We ran HSE06 hybrid DFT on tetragonal CaPt2GaSn intermetallic (P4/nmm, No. 129) (remark: doubtful: it includes the strain energy of another functional's geometry) and found that its E_f is -0.9 eV per atom.

We ran DFT-LDA on cubic ordered Hf0.25Zr0.75CoNiIn (P-43m, No. 215) (remark: doubtful) and found that its E_f is -0.4 eV per atom.

We ran r2SCAN meta-GGA on rhombohedral Bi3Ir4SbSe4 (R3, No. 146) and found that its E_f is -0.4 eV per atom.

We ran rVV10 on monoclinic ordered MoS1.5Te0.5 (P2/m, No. 10) and found that its E_f is -0.8 eV per atom.

When Pt3Cu4 (R3) is calculated with optB88-vdW (remark: doubtful: it includes the strain energy of another functional's geometry), the E_f is -0.1 eV per atom.

When rhombohedral Sr3CaMgIn3 intermetallic (R3m, No. 160) is calculated with r2SCAN meta-GGA, the E_f is -0.4 eV per atom.

We ran BEEF-vdW on tetragonal barium platinum germanide BaPtGe3 (I4mm, No. 107) (remark: doubtful: it includes the strain energy of another functional's geometry) and found that its E_f is -0.6 eV per atom.

We ran r2SCAN meta-GGA on monoclinic Sr2AlGeBi (P21/m, No. 11) and found that its E_f is -0.7 eV per atom.

We ran rev-vdW-DF2 on monoclinic VZrS2Se2 (P2/m, No. 10) and found that its E_f is -1.1 eV per atom.

We ran LAK on MgZnHf4O10 (Amm2) (remark: doubtful: it includes the strain energy of another functional's geometry) and found that its E_f is -3.5 eV per atom.

We ran DFT-LDA on monoclinic ordered Cs2Rb2Zn0.5Hg0.5Bi2 (C2/m, No. 12) (remark: doubtful: it includes the strain energy of another functional's geometry) and found that its E_f is -0.4 eV per atom.

When tetragonal Mn2Ga3 intermetallic (P4/m, No. 83) is calculated with DFT (PBEsol), the E_f is -0.1 eV per atom.

We ran r2SCAN meta-GGA on Ir2Ni5Ga (Fmmm) and found that its E_f is -0.1 eV per atom.

We ran DFT (PBEsol) on monoclinic Mg3SeTe2 (Cc, No. 9) and found that its E_f is -0.9 eV per atom.

When Ge3O4 (P42/mbc) is calculated with r2SCAN meta-GGA, the E_f is -1.5 eV per atom.

When cubic YScIrZn intermetallic (F-43m, No. 216) is calculated with vdW-DF3-opt1 (remark: doubtful: it includes the strain energy of another functional's geometry), the E_f is -0.7 eV per atom.